Simulation summary

rigid-ion Morse (force field) predicts that GeSi2O6 (C222) has a volume of 14.9 Å³ per atom.
MACE-MPA-0 (machine-learned potential) gives spinel CdY2Se4 (Fd-3m) a volume of 29.9 Å³ per atom.